[r2SCAN] RbNH2SO3 (Pbca): electron density-of-states effective mass = 0.51 m_0, conduction-band effective DOS at room temperature = 9.1e+18 cm⁻³, energy separation to the next conduction band = 0.60 eV, hole effective mass mp* = 8.6 m_0, hole density-of-states effective mass = 9.7 m_0, Nv at room temperature = 7.6e+20 cm⁻³
[r2SCAN] orthorhombic GeO2 (Pbcn, orthorhombic): 4s-projected electron count per Ge site in the occupied bands = 0.6, occupied Ge 4s band centre relative to the VBM = -8.23 eV, 4p-projected electron count per Ge site in the occupied bands = 1.0, occupied Ge 4p band centre relative to the VBM = -5.01 eV, 2p-projected electron count per O site in the occupied bands = 5.0, occupied O 2p band centre relative to the VBM = -3.09 eV